With r2SCAN meta-GGA, we obtain for CeSeF (P4/nmm) a maximum integrated spin magnetization within an atomic sphere of 0.97 μ_B.
With r2SCAN meta-GGA, we obtain for PtRh2V (Ama2) a real part of the relative permittivity at 633 nm of 3.8 and an imaginary permittivity ε″ at 633 nm of 69.
With r2SCAN meta-GGA, we obtain for ScPtSr2O6 (Fm-3m) a plasma energy ħω_p of 2.14 eV, a Fermi velocity vF (rms) of 2.45 ×10⁵ m/s, a ρλ of 28.6 ×10⁻¹⁶ Ω m² and a degree of transport spin polarisation of -92 %.
Calculations on C6H6CoNO3P (P-1) with r2SCAN+rVV10 yield a shear modulus μ of 9.2 GPa, a Young modulus of 23.9 GPa, a Poisson's ratio σ of 0.30, a density of 2.17 g/cm3, a K of 17.4 GPa and a universal elastic anisotropy index of 3.2.
With r2SCAN+SOC, we obtain for Hg2BiK3O6 (C2/m) a magnitude of the valence-band spin splitting of 0.00 meV, a spin-splitting coefficient αVB of 0.00 eV Å, a conduction-band spin splitting Δc of 0.00 meV and a conduction-band spin-splitting coefficient α of 0.00 eV Å.
Calculations on CoFrO2 (Cmcm) with r2SCAN+U shifted to the HSE06 gap yield a n (E ∥ a, λ = 589 nm) of 1.66, a real part of the refractive index for E ∥ b at 589 nm of 1.91 and a refractive index nc at 589 nm of 2.04.
Calculations on Fe2Tl3Cl8 (P-1) with r2SCAN+U+rVV10 yield a spontaneous magnetization of 0.28 T and a spin polarization of the density of states at the Fermi level of -100 %.
Calculations on GaZn2Co5B2 (P4/mbm) with r2SCAN meta-GGA yield a Zn-site Vzz of -1.00 ×10²¹ V/m², an EFG asymmetry parameter η at the Zn site of 0.95, a Zn quadrupolar coupling constant CQ (absolute value) of 2.96 MHz, a max. NQR freq. (Zn) of 0.790 MHz, a Ga-site Vzz of 2.26 ×10²¹ V/m² and an EFG asymmetry parameter η at the Ga site of 0.00.
Calculations on half-Heusler ZnNiSb with r2SCAN meta-GGA yield a real part of the relative permittivity at 633 nm of 6.1 and an imaginary permittivity ε″ at 633 nm of 11.
With r2SCAN+rVV10, we obtain for ScUPo3 (Cmcm) a density of states at the Fermi level of 0.098 per eV per atom.
Calculations on Pd9GaSn2 (P4/mmm) with r2SCAN meta-GGA yield a 11 component of the elastic stiffness tensor in Voigt notation of 206 GPa, a 12 component of the elastic stiffness tensor in Voigt notation of 150 GPa, a 13 component of the elastic stiffness tensor in Voigt notation of 152 GPa, a 33 component of the elastic stiffness tensor in Voigt notation of 204 GPa, a 44 component of the elastic stiffness tensor in Voigt notation of 72.1 GPa and a 66 component of the elastic stiffness tensor in Voigt notation of 69.7 GPa.
Calculations on ZnPdBaSb2 (P4/nmm) with r2SCAN+rVV10 yield a resistivity × MFP, worst axis of 55.8 ×10⁻¹⁶ Ω m².